formula; case; functional; remark; result
reaction SiH3N(CH3)2* → SiH2N(CH3)2* + H* on Ni-terminated δ-Ni2Si(100) (axes b < a < c) precovered with 1.3 iPr-amd per nm²; 1.57 nm² cell, iPr-amd: N,N'-diisopropylacetamidinate; harmonic transition-state theory on r2SCAN+rVV10//rev-vdW-DF2; "the same calculation in rev-vdW-DF2 missed its lab check on clean surfaces' barriers; the layer rearranges into a higher form than its reference, and a lower one may exist; may be too fast, as any rise to the separated fragments isn't counted"; log₁₀ of the reaction probability per gas-surface collision at 300 °C, without blocking by the layer 0.0
Rh(CH2CHCH2)3* → Rh(CH2CHCH2)2(CH2CHCH)* + H* on Rh(111) precovered with 3.8 NH/nm²; 1.57 nm² cell; harmonic transition-state theory on r2SCAN+rVV10//rev-vdW-DF2; "the same calculation in rev-vdW-DF2 missed its lab check on clean surfaces' barriers; any barrier to entering the layer is left out; the slab's lower magnetic state isn't used; may be too fast, as any rise to the separated fragments isn't counted"; log₁₀ of the reaction probability per gas-surface collision at 300 °C, without blocking by the layer 0.0
reaction O2* → 2 O* on Ir(111) precovered with 1.9 (MeCp) per nm²; 1.61 nm² cell; harmonic transition-state theory on rev-vdW-DF2; "this method missed its lab check on clean surfaces' barriers; any barrier to entering the layer is left out"; log₁₀ of the reaction probability per gas-surface collision at 300 °C, without blocking by the layer 0.0
loss of one H atom from adsorbed CH4 to the Hf/N-terminated HfN(100) surface, leaving CH3* and H*; -; harmonic transition-state theory on rev-vdW-DF2; this method missed its lab check on barriers; base-10 logarithm of the reactive sticking coefficient at 300 °C -10.7
reaction Al(acac)Cl2* → Al(acac)Cl* + Cl* on Al-terminated θ-CuAl2(001); acac: acetylacetonate; harmonic transition-state theory on RPBE//rev-vdW-DF2; -; base-10 logarithm of the reactive sticking coefficient at 300 °C -5.4
(CH3)2NNH2* → CH3N(CH2)NH2* + H* on Mo(110) precovered with 1.8 CH2CHCHCH2/nm²; 1.12 nm² cell; harmonic transition-state theory on r2SCAN+rVV10//rev-vdW-DF2; "the same calculation in rev-vdW-DF2 missed its lab check on clean surfaces' barriers; any barrier to entering the layer is left out; may be too fast, as any rise to the separated fragments isn't counted"; log₁₀ of the reaction probability per gas-surface collision at 300 °C, without blocking by the layer 0.0
the reaction N2H4* → 2 NH2* on Ru(0001) precovered with 2.5 acac per nm²; 1.59 nm² cell, acac: acetylacetonate; harmonic transition-state theory on RPBE//rev-vdW-DF2; any barrier to entering the layer is left out; log₁₀ of the reaction probability per gas-surface collision at 300 °C, without blocking by the layer -1.3
the reaction Ti(CH3)2Cp2* → Ti(cyclo[CCHCHCHCH])(CH3)2(Cp)* + H* on Si-terminated C54-TiSi2(111) precovered with 17.6 Ti per nm²; 1.82 nm² cell; harmonic transition-state theory on rev-vdW-DF2; "this method missed its lab check on clean surfaces' barriers; the program warned about an electronic state; the barrier may be too low, as DFT didn't follow the whole path; may be too fast, as any rise to the separated fragments isn't counted"; base-10 logarithm of the reactive sticking coefficient at 300 °C 0.0
the reaction SiCl4* → SiCl3* + Cl* on Si-terminated tetragonal MoSi2(112) precovered with 12.1 O per nm²; 1.24 nm² cell; harmonic transition-state theory on RPBE//rev-vdW-DF2; "the layer has a lower arrangement that the search missed; the surface itself rearranges; may include a further rebuilding of the surface"; log₁₀ of the reaction probability per gas-surface collision at 300 °C, without blocking by the layer -17.4
reaction SiH2Cl2* → SiH2Cl* + Cl* on Co/Si-terminated CoSi(100) precovered with 8.5 Cl per nm²; 1.17 nm² cell; harmonic transition-state theory on r2SCAN+rVV10//rev-vdW-DF2; "the same calculation in rev-vdW-DF2 missed its lab check on clean surfaces' barriers; the layer rearranges into a higher form than its reference, and a lower one may exist; the slab's lower magnetic state isn't used"; log₁₀ of the reaction probability per gas-surface collision at 300 °C, without blocking by the layer -24.9
loss of one I atom from adsorbed AlHI2 to the Al/Rh-terminated RhAl(110) surface, leaving AlHI* and I*; -; harmonic transition-state theory on optB88-vdW//rev-vdW-DF2; the same calculation in rev-vdW-DF2 missed its lab check on barriers; base-10 logarithm of the reactive sticking coefficient at 300 °C 0.0
reaction Ni(CO)4* → Ni(CO)3* + CO* on Al/Ni-terminated NiAl(110) precovered with 2.1 C2H5 per nm²; 0.94 nm² cell; harmonic transition-state theory on RPBE//rev-vdW-DF2; "no saddle was found on the path; may be too fast, as any rise to the separated fragments isn't counted"; log₁₀ of the reaction probability per gas-surface collision at 300 °C, without blocking by the layer -6.0
reaction NiCp2* → Ni(cyclo[CCHCHCHCH])(Cp)* + H* on Ni/Si-terminated NiSi(111) precovered with 2.6 H per nm²; 1.54 nm² cell; harmonic transition-state theory on r2SCAN+rVV10//rev-vdW-DF2; "the same calculation in rev-vdW-DF2 missed its lab check on clean surfaces' barriers; any barrier to entering the layer is left out; may be too fast, as any rise to the separated fragments isn't counted"; log₁₀ of the reaction probability per gas-surface collision at 300 °C, without blocking by the layer -0.2
the reaction SiH3Cl* → SiH2Cl* + H* on Si-terminated CoSi2(111) precovered with 5.4 SiCl per nm²; 1.12 nm² cell; harmonic transition-state theory on optB88-vdW//rev-vdW-DF2; "the same calculation in rev-vdW-DF2 missed its lab check on clean surfaces' barriers; any barrier to entering the layer is left out; DFT didn't follow the whole path"; log₁₀ of the reaction probability per gas-surface collision at 300 °C, without blocking by the layer -5.7